First-principles data

compound	space group	case	theory	remark	result
monoclinic Cs16AgCu15Se16	#12	-	HSEsol	-	formation energy -0.82 eV per atom
AlGe	P-1	-	revTPSS	-	volume 20.7 Å³ per atom
tetragonal Sr2MgTeO6	#87	-	HSE06	-	calculated band gap 4.70 eV
monoclinic Mg3Ni3MnO8	#12	-	r2SCAN+U	-	bulk modulus 168 GPa
hexagonal CaNi6Si4	#187	-	r2SCAN	-	calculated band gap 0.00 eV
rhombohedral Y2Cu16Al	#160	-	r2SCAN	-	volume 13.6 Å³ per atom
orthorhombic BiSn7O16	#71	(010) facet	r2SCAN	-	surface energy 0.96 J/m²
Na2HgF4	I41/amd	-	r2SCAN+rVV10	-	bulk modulus 65 GPa
La2AgIn8	P4/mmm	interstitial F	r2SCAN	with the framework broken	binding energy of one added F atom 3.52 eV
triclinic PtCd7Si8As4P12	#1	-	r2SCANh	-	density 4.57 g/cm³; energy above competing phases 65 meV/atom
LaPd2Cu	I4/mmm	-	r2SCAN	-	net magnetic moment 0.00 μB per atom
orthorhombic Rb2TiO3	#64	-	G0W0 from r2SCAN (with r2SCAN's spin-orbit coupling added)	-	calculated least direct gap by G0W0 with spin-orbit coupling 6.66 eV; calculated excess of the least direct gap over the band gap by G0W0 with spin-orbit coupling 0.03 eV
Cs4BaI6	R-3c	-	r2SCAN	-	shear modulus 5 GPa; Young's modulus 13 GPa
orthorhombic FeAl6	#63	(101) facet, spin-restricted	r2SCAN	-	surface energy 1.28 J/m²
cubic CoSbS	#198	-	r2SCAN	-	formation energy -0.35 eV per atom
Cu3AsTe4	P-43m	(111) surface	the study of adsorption in BEEF-vdW (on RPBE's structures)	-	spread of the adsorption energy of H over BEEF-vdW's ensemble 0.07 eV; spread of the adsorption energy of CO over BEEF-vdW's ensemble 0.13 eV; spread of the adsorption energy of H less that of CO over BEEF-vdW's ensemble 0.14 eV
rhombohedral ScGeSe	#166	-	r2SCAN+rVV10	-	calculated band gap 0.00 eV
monoclinic Ti4Sb2O11	#15	-	HSE06	-	complexity factor of the electrons in HSE06 2.2; electron mass in HSE06, in the lightest direction 0.66 mₑ; electron mass in HSE06, in the heaviest direction 9.51 mₑ; least vertical distance from the electrons' band to the next, near its edge, in HSE06 0.00 eV; assured complexity factor of the electrons in HSE06 2.2; assured density-of-states mass of the electrons in HSE06 2.58 mₑ
rhombohedral ZrSiO3	#148	-	r2SCAN+U+rVV10	-	bulk modulus 118 GPa
Re2Fe7	P-3m1	-	r2SCAN	-	formation energy 0.08 eV per atom
Mg15ZnSe8S8	Fmm2	-	r2SCANh	-	calculated band gap with spin-orbit coupling 3.84 eV; density 2.83 g/cm³; energy above competing phases 30 meV/atom
monoclinic Li2Ag4In3	#12	-	r2SCAN	-	formation energy -0.18 eV per atom
cubic Al4SbAs3	#215	-	HSE06 with spin-orbit coupling where it matters, averaged at 300 K, over all directions	-	mean hole mass in HSE06 0.49 mₑ
Ba24Nb15O60(SO4)	R3m	-	r2SCAN	-	formation energy -3.10 eV per atom